{"compound": "BAlSb2", "space_group": "#160", "system": "(11-20) slab, 4.0 Å film", "method": "PBE", "calculated min. direct gap [eV]": 1.105}